| compound | symmetry | system | functional | remark | highest Γ-point phonon frequency [cm^-1] |
|---|---|---|---|---|---|
| Sr3CuFe2O6 | P4/mmm | - | MACE-MPA-0 (machine-learned potential) | without LO-TO splitting | 422 |
| Hg2CdSeTe2 | Imm2 | - | Stillinger-Weber (force field) | without LO-TO splitting | 228 |
| stannous selenide | - | two-dimensional (2D) nanosheet | PET-OMAD-S (machine-learned potential) | without LO-TO splitting | 182 |
| PbSrSn2O6 | P4/mmm | - | GGA-PBE | without LO-TO splitting | 703 |
| WMo3S8 | Cm | - | r2SCAN+D3(BJ)-ATM | without LO-TO splitting | 473 |
| HgMgS2 | P3m1 | - | GGA-PBE | without LO-TO splitting | 311 |
| tetrataenite (NiFe) | - | under uniaxial strain of -1.5% in the [001] direction | EAM (force field) | without LO-TO splitting | 526 |
| rock-salt HfC | Fm-3m | at 5 GPa | MACE-MPA-0 (machine-learned potential) | without LO-TO splitting | 405 |